Computed values

AlFe6Si in P4/mmm; PET-OMat-S (machine-learned potential); bulk modulus 150 GPa
ordered ScAs0.5Sb0.5 in R-3m; PET-OMAD-S (machine-learned potential); bulk modulus 77 GPa
ScYNa2Te4 in P2/m; MACE-MPA-0 (machine-learned potential); bulk modulus 29 GPa
Ba3Ga2Ge2 in Immm, on the lattice of Ba3Al2Ge2; DFT (PBEsol); bulk modulus 32 GPa
AlGaBSb3 in Cm; DFT (PBEsol); bulk modulus 65 GPa
CoRb3H6 in Fm-3m; AM05; bulk modulus 25 GPa
ordered GaP0.875Sb0.125 in I-42m; PET-OMat-S (machine-learned potential); bulk modulus 69 GPa
WRhNi2 in I4/mmm; PET-OMat-S (machine-learned potential); bulk modulus 244 GPa
AlPtRuTi in I-4m2; SevenNet-0 (machine-learned potential) (remark: doubtful: it relaxed to a cell whose proportions differ from the given one's by over 8%); bulk modulus 200 GPa
InAg2O4 in I4_1/a; MACE-MPA-0 (machine-learned potential); bulk modulus 121 GPa
ScHg2AgSe2S2 in P1; PET-OMAD-S (machine-learned potential); bulk modulus 45 GPa
LiTmSe2 in R-3m; SevenNet-l3i5 (machine-learned potential); bulk modulus 40 GPa
Cr6O in P-31m; PET-OMat-S (machine-learned potential); bulk modulus 49 GPa
CdMgO2 in I-42d; SevenNet-0 (machine-learned potential); bulk modulus 103 GPa
ordered Mg0.5Hg0.5Se in P-4m2; PET-OMat-S (machine-learned potential); bulk modulus 43 GPa
Pd3Mg5 in Cmmm; MACE-MPA-0 (machine-learned potential); bulk modulus 70 GPa